First-principles data

AgBiO2 (space group No. 166) was studied in DFT-PBEsol, where its theoretical density equals 7.984 g/cm3, its mean nearest-neighbour distance equals 2.121 Å, its cell parameter a equals 3.645 Å, its lattice parameter c equals 18.92 Å and its minimum nearest-neighbour distance for Bi equals 2.384 Å. Measurements on NaHSO4 (P-1) find a formation enthalpy of -1126 kJ/mol (298 K). Within MACE-MPA-0+D3(BJ) (machine-learned potential), NaHSO4 (space group P21/c) is found to have an E_form of -1.76 eV atom⁻¹. Within DFT-PBEsol, BaPbZr2O6 (space group No. 25) (under uniaxial strain of +1% in the [010] direction) is found to have an E_strained − E_unstrained of 0.978 meV/atom and a σ_uniaxial (tensile > 0) of 2.203 GPa. Within PET-MAD-S 1.6 (machine-learned potential), Zr3Sn3N8 (space group Imm2) (remark: without LO-TO splitting) is found to have a highest phonon wavenumber at q = 0 (without LO–TO splitting) of 793 cm^-1. Within DFT-r2SCAN, CoNiTe2 (space group No. 164) is found to have a cell volume per atom of 17.7 Å^3/atom. Ge5Si7 (space group No. 25) was studied in DFT-PBEsol, where its E_form equals 0.02 eV atom⁻¹. MoNi3 (space group No. 59) was studied in SCAN, where its DOS near EF (about ±0.2 eV) equals 0.726 states/eV per atom. Within DFT-r2SCAN, NaZn2Ge2 (space group I4/mmm) (+2% uniaxial strain along [001]) is found to have a cell volume per atom of 19.0 Å^3/atom.